Computed values

formula; method; valence offset (film less substrate) [eV]; conduction offset (film less substrate) [eV]
GeO2(110) (P4_2/mnm)/CdZnTe2(100) (P-4m2) [zincblende (110)] interface; r²SCAN+rVV10 with HSE06 band edges; -2.73; -0.508
BaTe2(112) (I4/mcm)/K2PtCl4(001) (P4/mmm) interface, lattice match 2; r²SCAN+rVV10 with HSE06 band edges; 2.54; 0.549
NaCl(110) (Fm-3m)/ZnO(11-20) (P6_3mc) interface; r²SCAN+rVV10 with HSE06 band edges; -1.69; 2.48
YOF(0001) (R-3m)/CaCO3(0001) (R-3c) interface; r²SCAN+rVV10 with HSE06 band edges; -0.216; -0.689
P-3m1 SrMg2As2(0001) on P-4m2 AlInP2(100) [zincblende (110)]; r²SCAN+rVV10 with HSE06 band edges; 0.0960; -0.233
Si(100) (Fd-3m)/In2S3(001) (I4_1/amd) interface; r²SCAN+rVV10 with HSE06 band edges; 1.58; 0.766
Pnma K2SO4(010) on Fm-3m PbF2(110); r²SCAN+rVV10 with HSE06 band edges; -0.0802; 2.07
Ba2ZnO3(001) (C2/c)/Ge(100) (Fd-3m) interface; r²SCAN+rVV10 with HSE06 band edges; -2.99; 0.806
AgLaOS(001) (P4/nmm)/Bi2O2Se(103) (I4/mmm) interface; r²SCAN+rVV10 with HSE06 band edges; 0.685; 2.13
Na2O(110) (Fm-3m)/LiZnP(110) (F-43m) interface; r²SCAN+rVV10 with HSE06 band edges; -2.03; -0.292
P21 Te2O5(10-1) on F-43m SiC(110); r²SCAN+rVV10 with HSE06 band edges; -0.898; 0.213
Cmcm YBO3(100) on P42/mnm TiO2(110); r²SCAN+rVV10 with HSE06 band edges; -0.254; 3.49
TlI(001) (Cmcm)/BN(0001) (P6_3/mmc) interface; r²SCAN+rVV10 with HSE06 band edges; 1.31; -1.95
Cs2O(0001) (R-3m)/ScNbO4(010) (P2/c) interface; r²SCAN+rVV10 with HSE06 band edges; 4.15; 1.28
ZnPtF6(01-12) (R-3)/MoS2(0001) (P6_3/mmc) interface; r²SCAN+rVV10 with HSE06 band edges; -3.49; -0.668
Al5C3N(0001) (P6_3/mmc)/Ge(100) (Fd-3m) interface; r²SCAN+rVV10 with HSE06 band edges; -1.59; 0.0448